DFT results

Crystal & Symmetry & Method & Remark & Result \\
\hline
Pt$_{2}$FeZr & No. 123 & r²SCAN & - & site moments (Zr) -0.36 μB; site moments (Fe) 2.72 μB; site moments (Pt) 0.05 μB \\
Pt$_{6}$Ge$_{5}$ & No. 11 & r²SCAN & - & electrons per atom (filled shells, Pt 5d) 9.0; band centre from the Fermi level (filled shells, Pt 5d) -3.95 eV; electrons per atom (filled shells, Ge 4s) 1.5; band centre from the Fermi level (filled shells, Ge 4s) -9.45 eV; electrons per atom (filled shells, Ge 4p) 2.7; band centre from the Fermi level (filled shells, Ge 4p) -4.55 eV \\
tetragonal RuNb & - & r²SCAN & metallic, and in good metals electrons carry most of the heat & bulk over shear modulus 4.28; longitudinal sound speed 5.66 km/s; transverse sound speed 2.39 km/s; mean sound speed 2.70 km/s; Debye temperature 321 K; minimum lattice thermal conductivity 0.92 W/(m K) \\
ZnHf$_{4}$C$_{2}$Sb & No. 187 & r²SCAN & - & electrons per atom (filled shells, Hf 5d) 3.1; electrons per atom (filled shells, Zn 3d) 9.9; band centre from the Fermi level (filled shells, Zn 3d) -6.86 eV; electrons per atom (filled shells, C 2p) 3.3; band centre from the Fermi level (filled shells, C 2p) -3.69 eV; electrons per atom (filled shells, Sb 5s) 1.5 \\
In$_{3}$Mg$_{9}$Ba & No. 12 & r²SCAN & - & interband ε2 (0.5 eV) 109; interband ε2 (0.75 eV) 79; interband ε2 (1 eV) 55; interband ε2 (1.25 eV) 49; interband ε2 (1.5 eV) 38; interband ε2 (2 eV) 20 \\
dichloroquinacridone & No. 2 & r2SCAN+rVV10 & - & hole mass (at 27° from b) 4.6 m_e; hole mass (at 13° from [1−1−1]) 11 m_e; hole mass (at 11° from the normal to the bc plane) 13 m_e \\
In$_{6}$Mg$_{2}$Sr & No. 71 & r²SCAN & - & shear modulus 17.7 GPa; Young's modulus 46.4 GPa; Poisson ratio 0.31; density 5.53 g/cm³; hydrostatic bulk modulus 40.6 GPa; universal anisotropy index 0.85 \\
ZnPd$_{6}$Sc & No. 123 & r²SCAN & - & resistivity times mean free path along worst axis 12.3 ×10⁻¹⁶ Ω m² \\
RuY$_{2}$GeSi & No. 12 & r²SCAN & - & mean Bader charge (Y) 1.61 e; mean Bader charge (Ru) -1.32 e; mean Bader charge (Ge) -1.57 e; mean Bader charge (Si) -0.33 e \\
SrBa$_{5}$As$_{4}$ & No. 71 & r2SCAN+rVV10 & - & shear modulus 10.7 GPa; Young's modulus 28.5 GPa; Poisson ratio 0.34; density 4.36 g/cm³; hydrostatic bulk modulus 28.8 GPa; universal anisotropy index 1.3 \\
FeBa$_{3}$NaO$_{6}$ & No. 167 & r2SCAN+U & - & largest spin moment within a sphere 2.85 μB; mean spin splitting in the top 1 eV of filled states 0.013 eV; mean spin splitting in the bottom 1 eV of empty states 0.003 eV; best other order less best altermagnet 1.9 meV per magnetic atom \\
SnAu$_{4}$Sb & No. 12 & r²SCAN & - & electrons per atom (filled shells, Au 5d) 9.7; band centre from the Fermi level (filled shells, Au 5d) -4.64 eV; electrons per atom (filled shells, Sn 5s) 1.8; band centre from the Fermi level (filled shells, Sn 5s) -6.99 eV; electrons per atom (filled shells, Sn 5p) 2.6; band centre from the Fermi level (filled shells, Sn 5p) -3.85 eV \\